DFT results

diffusion of the B interstitial or interstitialcy along the Σ5 (310)[001] symmetric tilt grain boundary in diamond-cubic Si (defect charge 0) was studied in r²SCAN (remark: not checked against measurements; a filled level lies in the conduction band, so the defect's own charge may not be the cell's), where its segregation energy relative to the same defect in bulk Si (negative = favorable) equals -1.05 eV.